Calculated properties

clean silicon(001)-2×1 with its top two layers of germanium, neutral Sn atom on Si's site, slab model with a 2.36 nm² lateral cell; rev-vdW-DF2//r²SCAN+rVV10 (remark: r2SCAN+rVV10 missed its lab check); segregation energy from the ninth atomic layer to the third atomic layer (between the dimer rows) (negative if favourable) -0.32 eV; segregation energy from the ninth atomic layer to the fourth atomic layer (between the dimer rows) (negative if favourable) -0.16 eV; segregation energy from the ninth atomic layer to the fourth atomic layer (under a dimer row) (negative if favourable) -0.02 eV; segregation energy from the ninth atomic layer to the sixth atomic layer (negative if favourable) -0.04 eV